DFT results

1. Ge3Si3N8 (Pm): optB88-vdW orientationally averaged effective hole mass (harmonic average) 1.305 m_e
2. CoTiF6 (Fm-3m): DFT-PBEsol (remark: not the ground state) density of electronic states g(E) within roughly 0.2 eV on either side of the Fermi level 0.805 states/eV per atom, spin polarization near the Fermi level -100 %, largest on-site spin moment 2.580 μB
3. HfZrGe2O8 (I-4), +1% uniaxial strain along [110], other dimensions held: DFT-PBE nearest-neighbor distance averaged over all atoms 1.857 angstrom, smallest first-neighbour distance of zirconium 2.151 angstrom, distance from Zr to its farthest first-shell neighbor 2.299 angstrom
4. L12 MnPd3 (Pm-3m): DFT-PBEsol compression modulus 180 GPa